Ba₄V₂Se₅S₃ (space group P1, triclinic) by r²SCAN => crystal density 4.537 g cm⁻³, average nearest-neighbor distance 2.544 Å, lattice parameter a 6.819 Å, b lattice parameter 7.081 Å, c 9.143 Å, mean S NN distance 2.187 Å